Calculated properties

Ga7PAs5Sb (P1, #1), Pb_{Ga} defect (site 3 of 7), 1/14 substitution by r2SCAN+D3(BJ) (remark: doubtful: it includes the strain energy of another functional's geometry) => substitution energy E_sub 1.78 eV